DFT (LDA) gives a neutral H vacancy (site 2 of 2) in KGeH₃ in Pmn2₁ (40-atom cell, from the pure elements) (remark: doubtful: it includes the strain energy of another functional's geometry) an E_form of 1.21 eV. hybrid DFT (HSE06) predicts that a neutral W vacancy (next to 9 Nb and 5 W) in Nb₄W₃ in P1 (35-atom cell, W-rich) (remark: doubtful: it includes the strain energy of another functional's geometry) has an E_form of 3.68 eV. DFT (LDA) gives a neutral Ni vacancy in TaRhNi₄ in F-43m (24-atom cell, from the pure elements) (remark: doubtful: it includes the strain energy of another functional's geometry) an E_form of 2.16 eV. SevenNet-0 (machine-learned potential) predicts that a neutral Ge vacancy in half-Heusler NbIrGe in F-43m (48-atom cell, from the pure elements) has an E_form of 2.79 eV. hybrid DFT (HSE06) predicts that a neutral Ba vacancy in BaZrP₂ in R-3m (28-atom cell, from the pure elements) (remark: doubtful: it includes the strain energy of another functional's geometry) has an E_form of 4.28 eV. PET-OMat-S (machine-learned potential) predicts that a neutral Pt vacancy in Hf6PtBi in Pm-3 (32-atom cell, from the pure elements) has an E_form of 4.78 eV. r²SCAN+SOC gives neutral Sb on the Ga site in GaAl₃Sb₄ in I-42m (32-atom cell, from the pure elements) (remark: doubtful: it includes the strain energy of another functional's geometry) an E_form of 1.84 eV. DFT (LDA) predicts that neutral Se on the Sn site (site 4 of 4) in Sn₄S₆SeTe in P3m1 (36-atom cell, from the pure elements) (remark: doubtful: it includes the strain energy of another functional's geometry) has an E_form of 2.12 eV. DFT (r2SCAN) predicts that neutral Ti on the Sc site (site 1 of 2) in Sc₃TiN₄ in Cmmm (32-atom cell, from the pure elements) has an E_form of 0.83 eV. hybrid DFT (HSE06) gives a neutral Be vacancy (10-fold site) in Be12W in I4/mmm (52-atom cell, Be-rich) (remark: doubtful: it includes the strain energy of another functional's geometry) an E_form of 1.60 eV. hybrid DFT (HSE06) predicts that a neutral Cs vacancy in Cs2LiCoC6N6 in Fm-3m (32-atom cell, from the pure elements) (remark: doubtful: it includes the strain energy of another functional's geometry) has an E_form of 6.25 eV. hybrid DFT (HSE06) gives neutral Ir on the Mg site in MgYIr₄ in F-43m (24-atom cell, from the pure elements) (remark: doubtful: it includes the strain energy of another functional's geometry) an E_form of 2.68 eV. DFT (r2SCAN) predicts that neutral Te on the Pb site (next to 2 S and 4 Te) in Pb₂STe in P-1 (32-atom cell, from the pure elements) has an E_form of 1.69 eV. r²SCAN+rVV10+SOC predicts that a neutral Na vacancy in NaZnP in P6₃/mmc (24-atom cell, from the pure elements) (remark: doubtful: it includes the strain energy of another functional's geometry) has an E_form of 2.18 eV. TM gives a neutral H interstitial in Ta₂VO₆ in P-31m (27-atom cell, from the pure elements) (remark: doubtful: the cell isn't fully relaxed) an E_form of 0.73 eV. DFT (r2SCAN) gives a neutral As vacancy (site 2 of 2) in Y₈SiAs₄S₃ in R-3m (32-atom cell, from the pure elements) an E_form of 4.25 eV. PBEsol+D3 predicts that a neutral Cd vacancy (site 4 of 4) in Cd₄HgZnS₆ in P3m1 (36-atom cell, from the pure elements) (remark: doubtful: it includes the strain energy of another functional's geometry) has an E_form of 4.30 eV. hybrid DFT (HSE06) predicts that neutral Cu on the Ti site in HfTiCu₂Ge₄ in P4mm (32-atom cell, from the pure elements) (remark: doubtful: it includes the strain energy of another functional's geometry) has an E_form of 3.06 eV. AM05 gives a neutral Cd-on-Hg antisite in CdHgGeSe4 in I-4 (35-atom cell, from the pure elements) (remark: doubtful: it includes the strain energy of another functional's geometry) an E_form of -0.33 eV. DFT (r2SCAN) gives a neutral O vacancy (3-fold site) in Sc₆IrO₁₂ in R-3 (38-atom cell, from the pure elements) an E_form of 2.72 eV. SCAN+rVV10 predicts that a neutral Na vacancy in NaICl₂ in R-3m (28-atom cell, from the pure elements) (remark: doubtful: it includes the strain energy of another functional's geometry) has an E_form of 3.85 eV. SevenNet-l3i5 (machine-learned potential) predicts that a neutral Zn vacancy in ZrMoZn4 in F-43m (24-atom cell, from the pure elements) has an E_form of 1.17 eV. optB88-vdW gives a neutral S vacancy (site 4 of 8) in HfSnS₄ in P3m1 (48-atom cell, from the pure elements) (remark: doubtful: it includes the strain energy of another functional's geometry) an E_form of 1.49 eV. DFT-PBEsol predicts that a neutral C vacancy in Zr₅TaC₂N₄ in P-6m2 (48-atom cell, from the pure elements) has an E_form of 1.30 eV.